Simulation summary

When NH4⁺-assisted Ti–O cleavage by aqueous HF2⁻ in the Ti(OH)3-OTi(OH)3 model of TiO2 (3 more waters included explicitly, 1 mol dm⁻³ etchant with its components already associated, metal first takes up the new ligand) is calculated with PBE0-D3(BJ)/SMD//B3LYP-D4 (remark: this method missed its lab check; the change with temperature is unreliable; B3LYP-D4 and ωB97M-V disagree, so the saddle may be misplaced; the metal has fewer neighbors than in many solids, so may react far more easily than its film; the metal may hold too few waters; ωB97M-V's barriers on metals are below measured ones; forms with a further bridge, which can be much lower, were left out), the log10 k (Eyring, per bond, k in s⁻¹, 80 °C, 1 M preassociated etchant) is 6.4.

We ran LC-ωPBE-D3(BJ)/SMD//B3LYP-D4 on the aqueous oxidation of the Ge-Si bond of Ge(OH)3-SiH3 (a cluster model of SiGe) by H2SO5 (3 further explicit waters, etchant at 1 mol/L, its parts already together, multistep oxidation) (remark: this method missed its lab check; the change with temperature is unreliable; ωB97M-V's barriers for Ge and SiGe are far above those from measured etch rates) and found that its log10 k (Eyring, per bond, k in s⁻¹, 80 °C, 1 M preassociated etchant) is -0.5 and its log10 k (Eyring, per bond, k in s⁻¹, 130 °C, 1 M preassociated etchant) is 0.1.

We ran r²SCAN-D4/SMD//B3LYP-D4 on SiH3-SiH3 as a silicon cluster model, Si-Si bond oxidized by HO2⁻(aq) (stepwise oxidative pathway, 1 M etchant, 2 added explicit waters) (remark: this method missed its lab check; the change with temperature is unreliable) and found that its base-10 logarithm of the per-bond Eyring rate in s⁻¹ at 80 °C and an etchant concentration of 1 mol L⁻¹ is 7.2.

When Nb–N bond cleavage in NbO(OH)2-NHNbO(OH)2 (a cluster model of an oxidized niobium nitride surface) by HF2⁻ in aqueous solution (3 additional explicit water molecules, 1 M etchant, pathway in which the metal first binds the incoming group) is calculated with ωB97M-V/C-PCM//B3LYP-D4 (remark: this method missed its lab check; the change with temperature is unreliable; the vibrations don't confirm a saddle; the metal has fewer neighbors than in many solids, so may react far more easily than its film; the metal may hold too few waters; ωB97M-V's barriers on metals are below measured ones; forms with a further bridge, which can be much lower, were left out), the base-10 logarithm of the per-bond Eyring rate in s⁻¹ at 80 °C and an etchant concentration of 1 mol L⁻¹ is 7.6.

When Si–O bond scission in Si(CH3)F2-OSiH3, a molecular model of low-k organosilicate glass, via acidic hydrolysis with H3O⁺ in water (plus 3 explicit H2O, etchant conc. 1 M, proceeding associatively) is calculated with PBE0-D3(BJ)/SMD//B3LYP-D4 (remark: this method missed its lab check; the change with temperature is unreliable; probably too high, as the hydronium must stay beside the bond), the base-10 logarithm of the per-bond Eyring rate in s⁻¹ at 80 °C and an etchant concentration of 1 mol L⁻¹ is -3.1 and the base-10 logarithm of the per-bond Eyring rate in s⁻¹ at 160 °C and an etchant concentration of 1 mol L⁻¹ is -2.1.

We ran r²SCAN-D4/SMD//B3LYP-D4 on the aqueous oxidation of the Ge-Si bond of GeH2-Si on an edge of a ten-atom cage cut from silicon and capped with H, as on a (100) face, with Si elsewhere (a cluster model of SiGe) by peracetic acid (3 further explicit waters, etchant at 1 mol/L, multistep oxidation) (remark: this method missed its lab check; the change with temperature is unreliable; ωB97M-V's barriers for Ge and SiGe are far above those from measured etch rates) and found that its base-10 logarithm of the per-bond Eyring rate in s⁻¹ at 80 °C and an etchant concentration of 1 mol L⁻¹ is -2.4.

We ran r²SCAN-D4/SMD//B3LYP-D4 on the aqueous cleavage of the Ge-N bond of Ge(OH)3-NHGeH3 (a cluster model of germanium oxynitride) by water (3 additional explicit water molecules, pure water, associative mechanism) (remark: this method missed its lab check; the change with temperature is unreliable) and found that its log10 of the per-bond transition state theory rate in s⁻¹ at 80 °C in pure H2O is 6.3 and its log10 of the per-bond transition state theory rate in s⁻¹ at 160 °C in pure H2O is 5.7.

When the aqueous oxidation of the Si-Ge bond of SiH2-Ge on an edge of a ten-atom cage cut from silicon and capped with H, as on a (100) face, with Si elsewhere (a cluster model of SiGe) by peracetic acid (3 further explicit waters, etchant at 1 mol/L, one-step oxidation) is calculated with PBE0-D3(BJ)/SMD//B3LYP-D4 (remark: this method missed its lab check; the change with temperature is unreliable; a structure keeps a stray imaginary mode; ωB97M-V's barriers for Ge and SiGe are far above those from measured etch rates), the base-10 logarithm of the per-bond Eyring rate in s⁻¹ at 80 °C and an etchant concentration of 1 mol L⁻¹ is -3.7.

We ran ωB97M-V/C-PCM//B3LYP-D4 on the aqueous oxidation of the Ge-Ge bond of GeH(GeH3)2-GeH3 (a cluster model of germanium) by peracetic acid (3 further explicit waters, etchant at 1 mol/L, one-step oxidation) (remark: this method missed its lab check; B3LYP-D4 and ωB97M-V disagree, so the saddle may be misplaced; probably too high, as this functional overestimates saddles with a long O-O bond; ωB97M-V's barriers for Ge and SiGe are far above those from measured etch rates) and found that its base-10 logarithm of the per-bond Eyring rate in s⁻¹ at 25 °C and an etchant concentration of 1 mol L⁻¹ is -15.7.

We ran r²SCAN-D4/SMD//B3LYP-D4 on the aqueous cleavage of the Si-N bond of Si(NH2)2(OH)-NH2 (a cluster model of silicon nitride) by HF2⁻ with NH4⁺ (3 further explicit waters, etchant at 1 mol/L, its parts already together, associative path) (remark: this method missed its lab check; the change with temperature is unreliable; ωB97M-V's Si-N barriers are far below those from measured etch rates) and found that its log10 k (Eyring, per bond, k in s⁻¹, 80 °C, 1 M preassociated etchant) is 9.1.

When H2O2/NH3 oxidation of the Si-Si bond in SiH(OSiH3)2-SiH3, a cluster model of the native oxide on silicon, in water (3 extra explicit H2O, preassociated etchant at 1 mol/L, multistep oxidation) is calculated with ωB97M-V/C-PCM//B3LYP-D4 (remark: this method missed its lab check; the change with temperature is unreliable; rough, as its top isn't a saddle), the log10 k (Eyring, per bond, k in s⁻¹, 80 °C, 1 M preassociated etchant) is 1.4.

When the aqueous cleavage of the Al-N bond of Al(OH)2(H2O)-NHAl(OH)2(H2O) (a cluster model of AlN) by water (helped by NH3) (3 further explicit waters, etchant at 1 mol/L, hydrolysis) is calculated with r²SCAN-D4/SMD//B3LYP-D4 (remark: this method missed its lab check; the metal has fewer neighbors than in many solids, so may react far more easily than its film; the metal may hold too few waters; ωB97M-V's barriers on metals are below measured ones; forms with a further bridge, which can be much lower, were left out), the base-10 logarithm of the per-bond Eyring rate in s⁻¹ at 25 °C and an etchant concentration of 1 mol L⁻¹ is 5.3.

When the aqueous cleavage of the Ga-O bond of Ga(OH)2(H2O)-OIn(OH)2(H2O) (a cluster model of an oxide of In, Ga, Zn or Sn, such as IGZO or ITO) by HF with H3O⁺ (3 more waters included explicitly, 1 mol dm⁻³ etchant with its components already associated, metal first takes up the new ligand) is calculated with PBE0-D3(BJ)/SMD//B3LYP-D4 (remark: this method missed its lab check; the change with temperature is unreliable; the metal has fewer neighbors than in many solids, so may react far more easily than its film; the metal may hold too few waters; ωB97M-V's barriers on metals are below measured ones; forms with a further bridge, which can be much lower, were left out), the log10 k (Eyring, per bond, k in s⁻¹, 80 °C, 1 M preassociated etchant) is 7.7.

When aqueous Si–Si hydrolysis of the silicon model cluster Si(OH)3–SiH(SiH3)2 (3 additional explicit water molecules, pure water, associative mechanism) is calculated with LC-ωPBE-D3(BJ)/SMD//B3LYP-D4 (remark: this method missed its lab check; the change with temperature is unreliable), the log10 of the per-bond transition state theory rate in s⁻¹ at 80 °C in pure H2O is -3.2 and the log10 of the per-bond transition state theory rate in s⁻¹ at 160 °C in pure H2O is -2.0.

When H3O⁺-assisted Si–O bond scission by HF in the titanium silicate cluster SiF3-OTi(OH)3 in water (3 extra explicit H2O, [preassociated etchant] = 1 M, associative mechanism) is calculated with LC-ωPBE-D3(BJ)/SMD//B3LYP-D4 (remark: this method missed its lab check; the change with temperature is unreliable; the metal has fewer neighbors than in many solids, so may react far more easily than its film; the metal may hold too few waters; forms with a further bridge, which can be much lower, were left out), the log10 k (Eyring, per bond, k in s⁻¹, 80 °C, 1 M preassociated etchant) is 7.7.

We ran LC-ωPBE-D3(BJ)/SMD//B3LYP-D4 on the aqueous oxidation of the Si-H bond of Si-H on the dimer of a nine-atom cage cut from Si(100) and capped with H (a cluster model of silicon) by peracetic acid (extra explicit H2O: 3, etchant: 1 mol/L, mechanism: one-step oxidation) (remark: this method missed its lab check) and found that its base-10 logarithm of the per-bond Eyring rate in s⁻¹ at 25 °C and an etchant concentration of 1 mol L⁻¹ is -14.1.

When Ge–Si bond cleavage in GeH2(SiH3)-SiH3 (a cluster model of SiGe) by HF2⁻ in aqueous solution (direct reaction in 1 M etchant without forming an adduct, 4 extra explicit solvent waters) is calculated with PBE0-D3(BJ)/SMD//B3LYP-D4 (remark: this method missed its lab check; the change with temperature is unreliable; ωB97M-V's barriers for Ge and SiGe are far above those from measured etch rates), the base-10 logarithm of the per-bond Eyring rate in s⁻¹ at 80 °C and an etchant concentration of 1 mol L⁻¹ is -11.6.

When the aqueous cleavage of the Si-N bond of Si(NH2)(OH)2-NHSiH3 (a cluster model of silicon nitride) by HO2⁻ (keeping its O-O bond) (3 further explicit waters, etchant at 1 mol/L, associative path) is calculated with PBE0-D3(BJ)/SMD//B3LYP-D4 (remark: this method missed its lab check; the change with temperature is unreliable; a deeper minimum may come first, from which it would be higher; ωB97M-V's Si-N barriers are far below those from measured etch rates), the base-10 logarithm of the per-bond Eyring rate in s⁻¹ at 80 °C and an etchant concentration of 1 mol L⁻¹ is 5.9.

When In–P bond cleavage in In(OH)2(H2O)-PH2 (a cluster model of InP) by OH⁻ in aqueous solution (1 further explicit water, etchant at 1 mol/L, hydrolysis) is calculated with PBE0-D3(BJ)/SMD//B3LYP-D4 (remark: this method missed its lab check; the change with temperature is unreliable; the metal has fewer neighbors than in many solids, so may react far more easily than its film; the metal may hold too few waters; with so few waters the barrier may be far off; ωB97M-V's barriers on metals are below measured ones), the base-10 logarithm of the per-bond Eyring rate in s⁻¹ at 80 °C and an etchant concentration of 1 mol L⁻¹ is -3.7.

We ran PBE0-D3(BJ)/SMD//B3LYP-D4 on the aqueous oxidation of the Ge-Ge bond of Ge(GeH3)3-GeH3 (a cluster model of germanium) by H2O2 with NH3 (3 further explicit waters, etchant at 1 mol/L, its parts already together, one-step oxidation) (remark: this method missed its lab check; the change with temperature is unreliable; ωB97M-V's barriers for Ge and SiGe are far above those from measured etch rates) and found that its log10 k (Eyring, per bond, k in s⁻¹, 80 °C, 1 M preassociated etchant) is -7.2.

We ran ωB97M-V/C-PCM//B3LYP-D4 on the aqueous cleavage of the Ge-Si bond of GeH3-SiH3 (a cluster model of SiGe) by water (helped by H3PO4) (3 further explicit waters, etchant at 1 mol/L, direct path with no adduct) (remark: this method missed its lab check; the change with temperature is unreliable; ωB97M-V's barriers for Ge and SiGe are far above those from measured etch rates) and found that its base-10 logarithm of the per-bond Eyring rate in s⁻¹ at 80 °C and an etchant concentration of 1 mol L⁻¹ is -18.6 and its base-10 logarithm of the per-bond Eyring rate in s⁻¹ at 160 °C and an etchant concentration of 1 mol L⁻¹ is -14.3.

When the aqueous oxidation of the Ge-Ge bond of Ge(OGeH3)3-GeH3 (a cluster model of germanium under its native oxide) by HO2⁻ (3 further explicit waters, etchant at 1 mol/L, multistep oxidation) is calculated with LC-ωPBE-D3(BJ)/SMD//B3LYP-D4 (remark: this method missed its lab check; the change with temperature is unreliable; ωB97M-V's barriers for Ge and SiGe are far above those from measured etch rates), the base-10 logarithm of the per-bond Eyring rate in s⁻¹ at 80 °C and an etchant concentration of 1 mol L⁻¹ is -4.6.

When the aqueous cleavage of the Ge-Ge bond of GeH3-GeH3 (a cluster model of germanium) by water (helped by NH3) (direct reaction in 1 M etchant without forming an adduct, 3 extra explicit solvent waters) is calculated with r²SCAN-D4/SMD//B3LYP-D4 (remark: this method missed its lab check; the change with temperature is unreliable; ωB97M-V's barriers for Ge and SiGe are far above those from measured etch rates), the base-10 logarithm of the per-bond Eyring rate in s⁻¹ at 80 °C and an etchant concentration of 1 mol L⁻¹ is -6.2.

When the H3PO4-mediated cleavage of the Si(CH3)2-O Si-O bond in ring Si(CH3)2O(SiH2O)2 (low-k organosilicate cluster model), in water (direct reaction in 1 M etchant without forming an adduct, 3 extra explicit solvent waters) is calculated with LC-ωPBE-D3(BJ)/SMD//B3LYP-D4 (remark: this method missed its lab check; the change with temperature is unreliable), the base-10 logarithm of the per-bond Eyring rate in s⁻¹ at 80 °C and an etchant concentration of 1 mol L⁻¹ is -2.8 and the base-10 logarithm of the per-bond Eyring rate in s⁻¹ at 160 °C and an etchant concentration of 1 mol L⁻¹ is -1.8.

When the aqueous cleavage of the Si-H bond of SiH-H on an edge of a ten-atom cage cut from silicon and capped with H, as on a (100) face (a cluster model of silicon) by F⁻ with NH4⁺ (3 further explicit waters, etchant at 1 mol/L, its parts already together, direct path with no adduct) is calculated with r²SCAN-D4/SMD//B3LYP-D4 (remark: this method missed its lab check; the change with temperature is unreliable; a lower path may exist), the log10 k (Eyring, per bond, k in s⁻¹, 80 °C, 1 M preassociated etchant) is -1.2.

We ran LC-ωPBE-D3(BJ)/SMD//B3LYP-D4 on the oxidation of the Ga–As bond in the GaAs cluster model GaCl2(H2O)-AsH2 by Br2 in aqueous solution (stepwise oxidative pathway, 1 M etchant, 3 added explicit waters) (remark: this method missed its lab check; the change with temperature is unreliable; the metal has fewer neighbors than in many solids, so may react far more easily than its film; the metal may hold too few waters; ωB97M-V's barriers on metals are below measured ones) and found that its base-10 logarithm of the per-bond Eyring rate in s⁻¹ at 80 °C and an etchant concentration of 1 mol L⁻¹ is 11.2.

We ran r²SCAN-D4/SMD//B3LYP-D4 on Si-Si bond cleavage by aqueous OH⁻ in the Si(OSiH3)(SiH3)2-SiH3 cluster model of silicon beneath its native oxide (plus 3 explicit H2O, etchant conc. 1 M, proceeding associatively) (remark: this method missed its lab check; the change with temperature is unreliable) and found that its base-10 logarithm of the per-bond Eyring rate in s⁻¹ at 80 °C and an etchant concentration of 1 mol L⁻¹ is 7.0.

When the aqueous cleavage of the Sn-O bond of SnF3-OSi(OH)3 (a cluster model of a silicate of Sn) by water (3 further explicit waters, in pure water, hydrolysis) is calculated with PBE0-D3(BJ)/SMD//B3LYP-D4 (remark: this method missed its lab check; the change with temperature is unreliable; the metal has fewer neighbors than in many solids, so may react far more easily than its film; the metal may hold too few waters; ωB97M-V's barriers on metals are below measured ones; forms with a further bridge, which can be much lower, were left out), the log10 of the per-bond transition state theory rate in s⁻¹ at 80 °C in pure H2O is 2.1 and the log10 of the per-bond transition state theory rate in s⁻¹ at 160 °C in pure H2O is 4.2.

When the aqueous oxidation of the Ge-H bond of GeH2(GeH3)-H (a germanium cluster model) by H2O2 with HCl (+3 explicit H2O, [preassociated etchant] = 1 M, one-step oxidation) is calculated with r²SCAN-D4/SMD//B3LYP-D4 (remark: this method missed its lab check; the change with temperature is unreliable; B3LYP-D4 and ωB97M-V disagree, so the saddle may be misplaced; ωB97M-V's barriers for Ge and SiGe are far above those from measured etch rates), the log10 k (Eyring, per bond, k in s⁻¹, 80 °C, 1 M preassociated etchant) is 0.4.

We ran LC-ωPBE-D3(BJ)/SMD//B3LYP-D4 on the hydrolysis of the Si–H bond of the silicon cluster model Si(SiH3)3-H in water (in neat water with 2 additional explicit waters, direct route without adduct formation) (remark: this method missed its lab check; the change with temperature is unreliable) and found that its log10 of the per-bond transition state theory rate in s⁻¹ at 80 °C in pure H2O is -12.7 and its log10 of the per-bond transition state theory rate in s⁻¹ at 160 °C in pure H2O is -9.6.

When Si–O bond cleavage in SiF3-OSiH3 (a cluster model of SiO2) by OH⁻ in aqueous solution (plus 6 explicit H2O, etchant conc. 1 M, proceeding associatively) is calculated with ωB97M-V/C-PCM//B3LYP-D4 (remark: this method missed its lab check; the change with temperature is unreliable), the base-10 logarithm of the per-bond Eyring rate in s⁻¹ at 80 °C and an etchant concentration of 1 mol L⁻¹ is 4.4.

We ran PBE0-D3(BJ)/SMD//B3LYP-D4 on the aqueous oxidation of the Si-Si bond of SiH-Si at a corner of a ten-atom cage cut from silicon and capped with H, as on a (111) face (a cluster model of silicon) by ClO⁻ (3 further explicit waters, etchant at 1 mol/L, multistep oxidation) (remark: this method missed its lab check; the change with temperature is unreliable; only the oxidant's O transfer was searched, and its Cl transfer may be much faster) and found that its base-10 logarithm of the per-bond Eyring rate in s⁻¹ at 80 °C and an etchant concentration of 1 mol L⁻¹ is 3.6.